[LAK on r2SCAN geometries] InGaZnO4 (amorphous), Zn atom (bonded to 4 O; 2.95 Å from the defect) at an O vacancy holding one H (charge +1; as H on metal; the missing O was bonded to 1 In, 1 Ga and 1 Zn; nearest metals Ga at 1.8 Å, Zn at 2.1 Å, In at 2.4 Å, Zn at 3.0 Å and Ga at 3.5 Å) (remark: such values missed their lab check; a learned potential made the glass; includes a lasting rearrangement of the glass): quadrupole coupling C_Q of ⁶⁷Zn = 17.9 MHz